Calculated properties

Within HSE06, a vacancy of Mo beside a vacancy of Se in free-standing monolayer 2H-MoSe2 (remark: not checked against measurements) is found to have a binding energy (positive if they attract) (between neutral defects) of 2.01 eV.
Within r2SCAN+rVV10 with PBEsol's Born charges and ε∞, the perovskite modification of SrTiO3 ((110)-oriented film under 0% biaxial strain, space group R3c, pseudocubic axes with a ≤ b, single domain, 0 K, constant strain) (remark: this method missed its lab check; a very soft mode makes the permittivity uncertain normal to the film; functionals disagree over twofold along one direction; functionals disagree on how polar it is; the cell is polar, so this may be a frozen ferroelectric's response; its symmetry isn't settled; omits the quantum motion that keeps real SrTiO3 non-polar) is found to have a lowest principal static permittivity of 325, a lower bound on the middle principal static permittivity of 420 and a lower bound on the highest principal static permittivity of 510.
The etch step (*O)2SiF2 + HF(g) → (*O)SiF3 + *OH (HF breaking the Si-O back bond, with a neighbouring group of the surface as the proton's relay) on α-quartz SiO2(0001) with 9.7 OH per nm², all in geminal Si(OH)2 pairs (1.44 nm² surface cell) was studied in ωB97M-V//r2SCAN+rVV10 with a CCSD(T) cluster correction (remark: r2SCAN+rVV10 missed its lab check on barriers; a higher saddle may lie on the way; the saddle covers only a later part of the step; the saddle covers only part of the step), where its reverse barrier equals 0.71 eV.
Si-site Mo in 4H-SiC (4H polytype, charge +2, on the Si site with 4 C at 1.89 to 1.90 Å, atom: Mo with 4 C at 1.94 to 1.96 Å, part of the defect) was studied in r²SCAN, where its Bader charge of Mo (ground state) equals 1.67 e.
The etch step *IrCl2 + *Cl → IrCl3(g) (the Ir is an adatom, and takes Cl from the terrace) on Ir(111) with 5.9 Cl/nm² on the terrace (1.02 nm² surface cell) was studied in RPBE//r2SCAN+rVV10 (remark: not checked against measurements; the open-shell product is less sure), where its reaction energy (to the separated products) equals 2.06 eV, its desorption energy of the gaseous product equals 2.43 eV and its desorption energy of the gaseous product (from its lowest adsorbed form found) equals 2.46 eV.
Within a mean-field microkinetic model on r2SCAN+rVV10//rev-vdW-DF2 (worse than guessing on published processes), thermal ALD of Ni2Si on Ni-terminated δ-Ni2Si(100) (axes b < a < c) from NiCp2, then SiH2Cl2 (doses: 10 Pa for 2 s then 100 Pa for 10 s, with 5 s purges) (remark: this model missed its lab check; the model has no sink for the precursor's carbon, so any that stays limits growth; some by-products' volatility is assumed; no growth of Ni2Si, with solid SiC favoured; that may be false, as this functional puts deposition too far uphill) is found to have a net Ni growth per cycle (100 °C) of 0.00 atoms/nm² and a net Si growth per cycle (100 °C) of 0.00 atoms/nm².
Within HSE06 at r2SCAN's lattice, an interstitial C atom in β-Ga2O3 (No. 12) (defect charge +4, Cs point symmetry) (remark: further local modes may be missing) is found to have a mean distance from C to 3 O neighbours (for the defect's C) of 1.285 Å.
Within scalar-relativistic r2SCAN, an isolated Cl⁰–Xe⁰ atom pair (energetically most favorable electronic state identified) is found to have a highest occupied orbital energy (1.2 Å apart) of -1.33 eV, a highest occupied orbital energy (1.3 Å apart) of -2.27 eV, a highest occupied orbital energy (1.4 Å apart) of -2.24 eV, a highest occupied orbital energy (1.5 Å apart) of -2.21 eV, a highest occupied orbital energy (1.6 Å apart) of -2.16 eV and a highest occupied orbital energy (1.8 Å apart) of -2.67 eV.
Within r2SCAN on HSE06 geometries, Se on O's site in InGaZnO4 (P2/m) (Ga and Zn ordered in rows, charge +1, spin 1/2, on the O site with 2 Ga and 2 Zn at a mean 2.03 Å, about Cs symmetry, nucleus: Ga with 3 O at 1.81 to 1.88 Å and 1 Se at 2.33 Å, 2.33 Å from the atom with the most spin, mean of 2 alike) (remark: this charge is never the stable one; the isotropic part lacks core polarization; in a test radical the isotropic part was over 25% off the all-electron value) is found to have an isotropic ⁶⁹Ga hyperfine coupling a of -37.0 MHz and an axial ⁶⁹Ga hyperfine coupling b (A∥ = a + 2b) of -1.38 MHz.
gaseous MoCp2F2 (name: bis(cyclopentadienyl)difluoromolybdenum) was studied in r2SCAN-D4//ωB97X-D3(BJ), where its electronic energy of the triplet relative to the singlet equals 0.36 eV.
Al-site Cr in alpha-Al2O3 (total magnetic moment 1 μB for q = +2 and 2 μB for q = +1) was studied in HSE06 (remark: such values missed their lab check), where its relaxation energy (charge +2, from the geometry of charge +1) equals 1.08 eV, its Huang Rhys factor (charge +2, from the geometry of charge +1) equals 14, its effective phonon energy (charge +2, along the +2/+1 configuration coordinate) equals 64 meV, its relaxation energy (charge +1, from the geometry of charge +2) equals 1.23 eV, its Huang Rhys factor (charge +1, from the geometry of charge +2) equals 17 and its effective phonon energy (charge +1, along the +2/+1 configuration coordinate) equals 63 meV.
the reaction Ru(C6H6)(chd)(g) + 1/3 O3(g) → Ru(s) + 2 C6H6(g) + H2O(g) (chd: 1,3-cyclohexadiene) was studied in CCSD(T) with measured sublimation enthalpies, where its reaction enthalpy at 298 K equals -3.86 eV.
the product complex of the vapor-phase ligand redistribution NbF5 + Al(CH3)3 → Nb(CH3)F4 + Al(CH3)2F (in the singlet electronic state) was studied in ωB97M-V//ωB97X-D3(BJ) (remark: not checked against measurements), where its enthalpy at 298 K relative to the separated reactants equals -168.3 kJ/mol.
wurtzite-type Ga0.75Sc0.25N with lutetium substituted on 16.7% of the cation sites (zero stress, one Ga28Sc12Lu8N48 special quasirandom structure (SQS)) was studied in LDA (remark: not checked against measurements), where its lattice constant a equals 3.340 Å and its lattice constant c equals 5.126 Å.
the surface reaction cyclo[CH2CH2CHCHCH](ads) → CpH(ads) + H(ads) on Al/Sc-terminated Al3Sc(111) was studied in harmonic transition-state theory on optB88-vdW//rev-vdW-DF2 (remark: the same calculation in rev-vdW-DF2 missed its lab check on barriers), where its log10 of the forward rate constant in s⁻¹ (200 °C) equals 9.2, its log10 of the forward rate constant in s⁻¹ (300 °C) equals 9.7, its log10 of the forward rate constant in s⁻¹ (400 °C) equals 10.1 and its log10 of the backward rate constant in s⁻¹ (300 °C, per site at unit coverages) equals 7.5.
CH3N(CH3)CH2C(CH3)O on the Ni/Si-terminated NiSi(010) surface (b < a < c setting) was studied in detailed balance with unit sticking on rev-vdW-DF2 (remark: this method missed its lab check on binding energies), where its log10 of the desorption rate constant in s⁻¹ (200 °C) equals -9.4, its log10 of the desorption rate constant in s⁻¹ (300 °C) equals -4.1 and its log10 of the desorption rate constant in s⁻¹ (400 °C) equals -0.5.